Calculated properties

crystal, symmetry, theory, result
monoclinic Co2HfSnO6, P21/c, r2SCAN+U+rVV10, D_calc 7.70 g cm⁻³; formation energy ΔE_cp relative to the most competing phases 102 meV/atom
triclinic TiNb2O4, P-1, r2SCAN+U, max. atomic moment 0.72 μ_B; saturation magnetization 0.00 T; unsigned degree of spin polarisation at E_F 0.00 %